Q: What does rev-vdW-DF2 give for breakdown of CH2NH2 already adsorbed on rhodium (111) into CH2* and NH2* (remark: this method missed its lab check)?
A: The activation barrier from the adsorbed reactant is 1.52 eV.

Task: estimate the RPBE//rev-vdW-DF2 result for the reaction CH3* → CH2* + H* on Al-terminated θ-CuAl2(001) precovered with 8.2 CH3 per nm² (1.46 nm² cell) (remark: the surface itself rearranges; the layer rearranges into a higher form than its reference, and a lower one may exist).
Answer: activation barrier from the adsorbed reactant 1.76 eV, reverse activation barrier from the separately adsorbed products 1.55 eV and energy of the transition state less that on the clean surface, both relative to the gas 1.67 eV

Q: What does rev-vdW-DF2 give for breakdown of Mo(PF3)6 already adsorbed on molybdenum (110) into Mo(PF3)5* and PF3* (remark: this method missed its lab check; only an estimate, as no saddle converged; a reactant or product has no intact minimum; further bonds break past the saddle)?
A: The activation barrier from the adsorbed reactant is 1.02 eV and the energy of the transition state relative to the gas-phase reactant is 0.58 eV.

Q: What does RPBE//rev-vdW-DF2 give for the reaction Ru(EtCp)* → Ru* + (EtCp)* on Ru(10-15)?
A: The activation barrier from the adsorbed reactant is 1.28 eV.

Task: estimate the RPBE//rev-vdW-DF2 result for CCNH2* → CCNH* + H* on Ni/Si-terminated NiSi(111).
Answer: activation barrier from the adsorbed reactant 1.09 eV

Task: estimate the optB88-vdW//rev-vdW-DF2 result for the reaction Al(Me-amd)(CH3)* → Al(Me-amd)* + CH3* on Al/Ir-terminated IrAl(110) (Me-amd: N,N'-dimethylacetamidinate) (remark: the same calculation in rev-vdW-DF2 missed its lab check).
Answer: activation barrier from the adsorbed reactant 0.57 eV

Q: What does r2SCAN+rVV10//rev-vdW-DF2 give for the reaction Ti(N(CH3)2)4* → Ti(CH3NCH2)(N(CH3)2)3* + H* on Si-terminated C54-TiSi2(111) (remark: the same calculation in rev-vdW-DF2 missed its lab check; the barrier may be too low, as DFT didn't follow the whole path)?
A: The activation barrier from the adsorbed reactant is 1.32 eV and the energy of the transition state relative to the gas-phase reactant is -0.71 eV.

Task: estimate the r2SCAN+rVV10//rev-vdW-DF2 result for the bond-breaking step H2O* → OH* + H* on oxygen-precovered iridium (111), 5.8 O nm⁻² (periodic surface cell of 1.03 square nanometres) (remark: the same calculation in rev-vdW-DF2 missed its lab check on clean surfaces' barriers).
Answer: activation barrier from the adsorbed reactant 1.15 eV, reverse activation barrier from the separately adsorbed products 0.68 eV and energy of the transition state less that on the clean surface, both relative to the gas 0.00 eV

Q: What does rev-vdW-DF2 give for Br atom transfer from adsorbed SiBr3 to the Si-terminated (112) surface of tetragonal WSi2, leaving SiBr2* (remark: this method missed its lab check; the saddle has no imaginary mode on a rigid slab; the saddle is mainly another motion than the bond's breaking)?
A: The activation barrier from the adsorbed reactant is 0.10 eV.

Task: estimate the rev-vdW-DF2 result for the dissociation of adsorbed CH3CH2CH into adsorbed CH3CH2C and H on Pt(111) (remark: this method missed its lab check; the saddle has no imaginary mode on a rigid slab; the saddle is mainly another motion than the bond's breaking).
Answer: activation barrier from the adsorbed reactant 0.20 eV

Task: estimate the rev-vdW-DF2 result for the elementary step *SiO → *O + *Si on the Al-terminated (110) surface of Al3Ta (remark: this method missed its lab check).
Answer: activation barrier from the adsorbed reactant 0.08 eV and energy of the transition state relative to the gas-phase reactant -2.12 eV

Task: estimate the optB88-vdW//rev-vdW-DF2 result for the reaction SiOC(CH3)(CHC(CH3)(O))* → acac* + Si* on Cu(111) (acac: acetylacetonate) (remark: the same calculation in rev-vdW-DF2 missed its lab check).
Answer: activation barrier from the adsorbed reactant 0.74 eV

Q: What does RPBE//rev-vdW-DF2 give for the surface reaction NH(ads) → H(ads) + N(ads) on Al/Co-terminated CoAl(110)?
A: The activation barrier from the adsorbed reactant is 1.42 eV.

Task: estimate the rev-vdW-DF2 result for decomposition of adsorbed Ti(NH3)Cl3 to adsorbed TiCl3 and adsorbed NH3 on N/Ti-terminated TiN(100) (remark: this method missed its lab check).
Answer: activation barrier from the adsorbed reactant 0.79 eV

Q: What does r2SCAN+rVV10//rev-vdW-DF2 give for the reaction SiCl3CH3* → CH3* + SiCl3* on Si-terminated MnP-type RhSi(011) (axes b < a < c) (remark: the same calculation in rev-vdW-DF2 missed its lab check; a structure isn't fully relaxed)?
A: The activation barrier from the adsorbed reactant is 1.98 eV and the energy of the transition state relative to the gas-phase reactant is 1.44 eV.

Task: estimate the rev-vdW-DF2 result for bond cleavage in (CH3)3CN* yielding CH3C(CH2)(CH3)N* and H* on the Mo/N-terminated (001) facet of β-phase Mo2N (remark: this method missed its lab check).
Answer: activation barrier from the adsorbed reactant 0.80 eV